Computed values

L21 FeGaTi2 by DFT-r2SCAN → G-modulus 46 GPa, Young's modulus 125 GPa
NbP2Se6 [P1] by r2SCAN+rVV10 → G-modulus 14 GPa, Young's modulus 35 GPa
MgO6ScYZr [R3] by DFT-r2SCAN → G-modulus 78 GPa, Young's modulus 200 GPa
FeIr2Sc [Fm-3m] by DFT-r2SCAN → G-modulus 92 GPa, Young's modulus 241 GPa
O3SiV [C2/c] by r2SCAN+U → G-modulus 79 GPa, Young's modulus 202 GPa
CuHg2NiO4 [P2/c] by DFT-r2SCAN → G-modulus 22 GPa, Young's modulus 61 GPa
MgN3Re [Aem2] by DFT-r2SCAN → G-modulus 24 GPa, Young's modulus 54 GPa
BeMn6Nb4Zn [P-3m1] by DFT-r2SCAN → G-modulus 88 GPa, Young's modulus 206 GPa
GaN4PTi [I-4] by DFT-r2SCAN → G-modulus 65 GPa, Young's modulus 171 GPa
CoFeO4Sc [R3m] by r2SCAN+U → G-modulus 60 GPa, Young's modulus 162 GPa
FeKO2 [Pbca] by r2SCAN+U → G-modulus 26 GPa, Young's modulus 69 GPa
CClN [Pmmn] by r2SCAN+rVV10 → G-modulus 6 GPa, Young's modulus 16 GPa
Ni7Fe2Si3O16 [R3m] by DFT-r2SCAN → G-modulus 93 GPa, Young's modulus 244 GPa
La3Li4O18SrV6 [P4/mmm] by DFT-r2SCAN → G-modulus 100 GPa, Young's modulus 254 GPa
α-PbO2-type F2Mn by r2SCAN+U → G-modulus 25 GPa, Young's modulus 69 GPa [observed: F2Mn (rutile, P42/mnm): shear modulus = 31.65 GPa (300 K, Hill average of single-crystal constants, pulse ultrasonic)]
AsCoRh [Pnma] by DFT-r2SCAN → G-modulus 40 GPa, Young's modulus 111 GPa
Ni8Sc3Ti5 [Pm-3m] by DFT-r2SCAN → G-modulus 26 GPa, Young's modulus 74 GPa
AlFeMo2Na2O10 [P-1] by r2SCAN+U → G-modulus 38 GPa, Young's modulus 96 GPa
FeO4Ru [P2/c] by r2SCAN+U → G-modulus 99 GPa, Young's modulus 257 GPa
LiAlB4C4 [Cmce] by DFT-r2SCAN → G-modulus 113 GPa, Young's modulus 275 GPa
OsSb2O6 [P-1] by DFT-r2SCAN → G-modulus 74 GPa, Young's modulus 177 GPa
Al4B10FeMn9Zn [Amm2] by DFT-PBEsol → G-modulus 159 GPa, Young's modulus 391 GPa
rutile FeO2 by DFT-r2SCAN → G-modulus 71 GPa, Young's modulus 181 GPa
AlO4P [P-43n] by r2SCAN+rVV10 → G-modulus 18 GPa, Young's modulus 40 GPa [observed: AlO4P (α-quartz type, P3121): shear modulus = 33.02 GPa (298 K, Hill average from single-crystal constants, ultrasonic pulse)]